optB86b-vdW on r2SCAN geometries run on ScAl (Pm-3m, cubic), osmium incorporated on the scandium sublattice (Os_Sc) (remark: not checked against measurements) finished: Os impurity formation energy, referenced to bulk Os and bulk Sc = 1.17 eV
PBEsol on r2SCAN geometries run on Ta5N6 (P63/mcm), Be on Ta's site, the lowest of the inequivalent sites (remark: not checked against measurements) finished: Be impurity formation energy, referenced to bulk Be and bulk Ta = 0.42 eV